Q: What does r2SCAN meta-GGA give for CsHgBrICl (P21/m)?
A: The calculated density is 4.424 g/cm³, the average nearest-neighbor distance is 2.762 Å, the lattice parameter a is 7.936 Å, the b lattice parameter is 6.648 Å, the c is 8.830 Å and the angle β between the conventional lattice vectors a and c is 111.9 deg.

Task: estimate the r2SCAN meta-GGA result for cadmium gallate spinel.
Answer: calculated density 6.505 g/cm³, average nearest-neighbor distance 2.033 Å, lattice parameter a 8.640 Å and mean bond length at the Cd site for 4-fold coordination 2.143 Å
Experimentally, it has a density of 6.62 g/cm³ (spinel, X-ray density) and a = 8.59 Å (spinel).

Q: What does r2SCAN meta-GGA give for CuAg<sub>2</sub>Sn (I4/mmm, No. 139)?
A: The calculated density is 9.536 g/cm³, the average nearest-neighbor distance is 2.859 Å, the lattice parameter a is 4.044 Å, the c is 8.477 Å and the ⟨d<sub>NN</sub>⟩ (Sn site, 12-fold coordination) is 2.906 Å.

Task: estimate the r2SCAN meta-GGA result for rock-salt niobium carbide (-1% biaxial strain in the (110) plane).
Answer: calculated density 7.845 g/cm³, average nearest-neighbor distance 2.219 Å, shortest center-to-vertex distance in the C coordination polyhedron 2.219 Å, longest C bond length in the first coordination shell 2.237 Å and relative change in the (110) interplanar spacing 0.681 %
Experiment gives unstrained NbC (cubic, Fm-3m) a density of 7.82 g/cm³ (theoretical (fully dense)).

Task: estimate the r2SCAN meta-GGA result for MgMoSe<sub>4</sub> (P2/c, No. 13).
Answer: calculated density 5.112 g/cm³, average nearest-neighbor distance 2.457 Å, lattice parameter a 5.882 Å, b lattice parameter 7.655 Å, c 6.293 Å and angle β between the conventional lattice vectors a and c 90.13 deg

Task: estimate the r2SCAN meta-GGA result for TaAl5 (Amm2).
Answer: calculated density 5.437 g/cm³, average nearest-neighbor distance 2.796 Å, lattice parameter a 4.692 Å, b lattice parameter 2.823 Å, c 14.57 Å and ⟨d<sub>NN</sub>⟩ (Ta site, 12-fold coordination) 2.832 Å

Q: What does r2SCAN meta-GGA give for L1₂-ordered Pt<sub>3</sub>Ag (+0.8% uniaxial strain along [001])?
A: The calculated density is 18.39 g/cm³, the average nearest-neighbor distance is 2.797 Å, the shortest center-to-vertex distance in the Ag coordination polyhedron is 2.797 Å, the longest Ag bond length in the first coordination shell is 2.813 Å and the average Poisson strain is -0.326 %.

Q: What does r2SCAN meta-GGA give for Ir2CuNiAl4 (C222)?
A: The calculated density is 9.729 g/cm³, the average nearest-neighbor distance is 2.527 Å, the lattice parameter a is 5.068 Å, the b lattice parameter is 8.062 Å, the c is 5.135 Å and the ⟨d<sub>NN</sub>⟩ (Ni site, 8-fold coordination) is 2.542 Å.